Computed values

- triclinic C7H7BrO4 in P-1: HSE06+D3 volume 10.7 Å³ per atom
- V2Cr3Fe in R-3m: r2SCAN volume 12.0 Å³ per atom